| compound | system | functional | remark | quadrupole coupling C_Q of ¹¹⁵In [MHz] | field-gradient asymmetry η |
|---|---|---|---|---|---|
| low-density a-InGaZnO4 (ρ = 4.75 g/cm³) | In atom (bonded to 5 O; 3.91 Å from the defect) at an O vacancy (charge +2; the missing O was bonded to 3 In; nearest metals In at 2.3 Å, In at 2.5 Å, In at 2.7 Å, Ga at 3.2 Å and Ga at 3.6 Å) | r²SCAN | such values missed their lab check, which had only other elements; a learned potential made the glass; the sign means little, as η is near 1 | 183 | 0.98 |